DFT results

DFT (PBEsol) run on AuAg2Zn [I4/mmm] finished: formation energy = -0.10 eV/atom
r2SCAN meta-GGA run on tetragonal silver indium selenide finished: formation energy = -0.54 eV/atom [experiment: formation enthalpy = -241.8 kJ/mol]
HSE06 hybrid DFT run on LuYO3 [P21/m] finished: formation energy = -3.52 eV/atom
r2SCAN+D3(BJ) run on Al2Ga2GeSb2Te [C2] finished: formation energy = -0.22 eV/atom